First-principles data

Within DD-r2SCAN + one-dimensional multiphonon theory with HSE06 coupling, Ag on Ti's site in rutile TiO2 [P42/mnm] (net spin 0 μB at charge +1 and 1 μB at charge 0) (remark: the same atoms are lower as another defect; depends on the cell's size; the host also self-traps holes; other routes probably dominate; such values missed their lab check badly, and real capture can be far faster) is found to have a hole-capture cross section of the 0 charge state at 300 K, direct multiphonon process of 3.8e-18 cm².

Within DD-r2SCAN + one-dimensional multiphonon theory with HSE06 coupling, a Cu$_{\mathrm{i}}$ center in monoclinic HfO$_2$ [P2$_1$/c] (net spin 0 μB at charge +1 and 1 μB at charge 0) (remark: one charge is never the lowest (negative U); from an extrapolated curve; near or past the s-wave limit, so it only shows fast capture; such values missed their lab check badly, and real capture can be far faster) is found to have a direct multiphonon-emission cross section for conduction-band electron capture at 300 K, q = +1 of 7.8e-13 cm².

Within HSE06 + one-dimensional multiphonon theory, interstitial Ir in alpha-quartz SiO2 [P3221] (net spin 1 μB at charge 0 and 0 μB at charge -1) (remark: depends on where the coupling is taken; such values missed their lab check badly, and real capture can be far faster) is found to have a direct multiphonon-emission cross section for conduction-band electron capture at 300 K, q = 0 of 4.5e-18 cm², a direct multiphonon-emission cross section for conduction-band electron capture at 150 K, q = 0 of 3e-18 cm², a direct multiphonon-emission cross section for conduction-band electron capture at 450 K, q = 0 of 7.9e-18 cm², a nonradiative electron capture coefficient at 300 K, direct multiphonon emission, for a center initially in charge state 0 of 7.5e-11 cm³/s and an E$_a$ of the electron capture cross section around 300 K, defect initially in charge state 0 of 0.03 eV.

Within HSE06 + one-dimensional multiphonon theory, interstitial Co in 4H-SiC [P63mc] (net spin 1 μB at charge 0 and 0 μB at charge -1) (remark: one charge is never the lowest (negative U); other routes probably dominate; such values missed their lab check badly, and real capture can be far faster) is found to have a direct multiphonon-emission cross section for conduction-band electron capture at 300 K, q = 0 of 2.2e-18 cm², a direct multiphonon-emission cross section for conduction-band electron capture at 150 K, q = 0 of 2.1e-18 cm², a direct multiphonon-emission cross section for conduction-band electron capture at 450 K, q = 0 of 3.2e-18 cm², a nonradiative electron capture coefficient at 300 K, direct multiphonon emission, for a center initially in charge state 0 of 4.3e-11 cm³/s and an E$_a$ of the electron capture cross section around 300 K, defect initially in charge state 0 of 0.02 eV.